Calculated properties

Within r2SCAN ΔSCF on r2SCAN+rVV10 geometries, a surface Ta atom (bonded to 5 N, and to F of the adsorbate; 0.7 Å below the adsorbate-free surface's top heavy atom) beside intact adsorbed hexafluorobutadiene on distorted form of the adsorbate-free c-TaN(100) surface (coverage 0.65 per nm²) (remark: its lab check passed, but had no case like this; the thin slab distorts; the surface is metastable, as it has a lower form; the slab is probably too thin, so it may be 0.4 eV off; its calibration, in a metal, may not carry over; at best metastable, as a reacted form is lower) is found to have a Ta 4f7/2 core-level binding energy (CLBE, Fermi-level reference, aligned to one measured peak) of 24.07 eV.

A surface Ta atom (bonded to 10 Ta, and to 2 F of the adsorbate; 0.3 Å above the adsorbate-free surface's top heavy atom; one of 2 alike) beside reacted MoF6 (split into F4Mo (on Ta) and 2 × F (on Ta)) on bare Ta(110) (coverage 0.81 per nm²) was studied in RPBE ΔSCF on r2SCAN+rVV10 geometries (remark: its lab check passed, but had no case like this; other products may be lower), where its Ta 4f7/2 core-level binding energy (CLBE, Fermi-level reference, aligned to one measured peak) equals 22.72 eV and its binding energy offset of the tantalum 4f7/2 photoemission peak from the substrate's own peak equals 1.15 eV.

Within PBEsol ΔSCF on r2SCAN+rVV10 geometries, a Ta atom (bonded to 5 Cl, and to O of the surface) of intact adsorbed TaCl5 on bare (-111) surface of monoclinic ZrO2 (coverage 0.75 per nm²) (remark: its lab check passed, but had no case like this; its calibration, in a metal, may not carry over; less sure for a transition metal in a compound) is found to have a Ta 4f7/2 core ionization energy (relative to the vacuum level of the surface with no adsorbate, calibrated using one experimental peak) of 31.31 eV.

A Ta atom (bonded to H and 5 Cl) of intact adsorbed TaCl5 on (100)-oriented Si0.5Ge0.5 in the 2×1 dimer reconstruction with one chemisorbed H at every dimer atom (coverage 0.82 per nm²) was studied in PBEsol ΔSCF on r2SCAN+rVV10 geometries (remark: its lab check passed, but had no case like this; one random arrangement of the alloy; its calibration, in a metal, may not carry over; less sure, as electrons probably drifted into a level that the hole pulls down; less sure for a transition metal in a compound), where its Ta 4f7/2 core ionization energy (relative to the vacuum level of the surface with no adsorbate, calibrated using one experimental peak) equals 30.84 eV.

Within HSE06 ΔSCF on r2SCAN+rVV10 geometries, a Ta atom (in C10H30N5Ta; bonded to 5 N, and to O of the surface) of reacted Ta(NMe2)5 (split into C8H24N4Ta (on Hf and O) and C2H6N (on Hf)) on bare (001) surface of monoclinic HfO2 (coverage 0.95 per nm²) (remark: its lab check passed, but had no case like this; the surface is metastable, as it has a lower form; includes a rearrangement of the slab; its calibration, in a metal, may not carry over; other products may be lower; less sure for a transition metal in a compound) is found to have a Ta 4f7/2 core ionization energy (relative to the vacuum level of the surface with no adsorbate, calibrated using one experimental peak) of 30.67 eV.

Within HSE06 ΔSCF on r2SCAN+rVV10 geometries, a Ta atom (bonded to 5 Cl, and to N of the surface) of intact adsorbed TaCl5 on Si(100)-(2×1), with one NH2 and one H on each dimer, and every NH2 on the same side of the row (coverage 0.85 per nm²) (remark: its lab check passed, but had no case like this; its calibration, in a metal, may not carry over; less sure, as electrons probably drifted into a level that the hole pulls down; less sure for a transition metal in a compound) is found to have a Ta 4f7/2 core ionization energy (relative to the vacuum level of the surface with no adsorbate, calibrated using one experimental peak) of 30.77 eV.